the reaction PF2* → PF* + F* on Al/Ir-terminated IrAl(110) by rev-vdW-DF2 (remark: the saddle has no imaginary mode on a rigid slab; an earlier saddle may be higher) => P-F distance in the transition state (breaking bond) 3.06 Å, net Bader charge on the adsorbate in the transition state -1.37 e, zero-point correction to the forward barrier -0.06 eV
elementary step PF3* → PF2* + F* on the Ru/Si-terminated (110) surface of RuSi in the CsCl structure type by rev-vdW-DF2 => P-F distance in the transition state (breaking bond) 2.21 Å, magnitude of the transition state's imaginary frequency (rigid slab) 133 cm-1, net Bader charge on the adsorbate in the transition state -0.54 e, zero-point correction to the forward barrier -0.05 eV